First-principles data

Crystal & Space group & System & Method & Remark & Defect formation energy [eV] \\
\hline
Li₂TaPO₆ & R3, no. 146 & neutral Vac(O) center (next to 1 P), 40-atom cell, from the pure elements & GGA-PBE & doubtful: it includes the strain energy of another functional's geometry & 4.9 \\